Sr3Ga2SnSi (No. 44) / DFT-r2SCAN / atomic volume 29.0 Å³ per atom
MoTaC2 (No. 194) / PET-OMat-S (machine-learned potential) / atomic volume 11.0 Å³ per atom